First-principles data

* Ag2 Ga1 Ge1 S4 (space group #82): r2SCAN meta-GGA heat of formation -0.36 eV per atom
* As1 Bi1 Sn2 (space group #166): r²SCAN+rVV10 heat of formation 0.03 eV per atom
* Cl1 Cu1 H1 O1 (space group #14): r²SCAN+U+rVV10 heat of formation -0.93 eV per atom
* Mo1 Ni2 Pd5 (space group #55): r2SCAN meta-GGA heat of formation 0.00 eV per atom
* Mn2 Na10 O9 (space group #2): r²SCAN+U heat of formation -1.63 eV per atom
* In1 O6 Sb1 Ti1 (space group #163): r2SCAN meta-GGA heat of formation -2.21 eV per atom
* delafossite AgScO$_2$: r2SCAN meta-GGA heat of formation -2.50 eV per atom
* Pd14AuZn (space group Amm2): r2SCAN meta-GGA heat of formation -0.08 eV per atom
* Co1 Mo2 Pt8 (space group #12): r2SCAN meta-GGA heat of formation -0.22 eV per atom
* Cu1 S1 Y3 (space group #62): r2SCAN meta-GGA heat of formation -0.96 eV per atom
* Ag1 Cu4 La5 (space group #123): r2SCAN meta-GGA heat of formation -0.14 eV per atom
* Ti6Ga2P (space group P-62m): r2SCAN meta-GGA heat of formation -0.71 eV per atom
* Y4MgAg2Au (space group R-3m): r2SCAN meta-GGA heat of formation -0.42 eV per atom
* F1 O6 Rb1 Te3 (space group #148): r2SCAN meta-GGA heat of formation -1.42 eV per atom
* Ir1 Pd1 Pt1 Ru1 (space group #99): r2SCAN meta-GGA heat of formation -0.03 eV per atom
* B1 N1 O10 Pb6 (space group #59): r²SCAN+rVV10 heat of formation -1.34 eV per atom
* CsKSiOSe2 (space group P-1): r²SCAN+rVV10 heat of formation -1.69 eV per atom
* Cs2 F10 H4 Ir1 (space group #14): r2SCAN meta-GGA heat of formation -2.09 eV per atom
* Ac1 Np1 O2 P1 (space group #63): r2SCAN meta-GGA heat of formation -2.91 eV per atom
* Ge4 Ir3 La2 Sc1 (space group #115): r2SCAN meta-GGA heat of formation -0.87 eV per atom
* C10H6Ag2N10O6 (space group C2/c): r²SCAN+rVV10 heat of formation 0.04 eV per atom
* Co4 Ge2 Sn4 Y1 (space group #121): r2SCAN meta-GGA heat of formation -0.16 eV per atom
* Ca1 In1 Pd6 (space group #187): r2SCAN meta-GGA heat of formation -0.48 eV per atom
* Hf2 N4 Ti3 (space group #164): r2SCAN meta-GGA heat of formation -1.73 eV per atom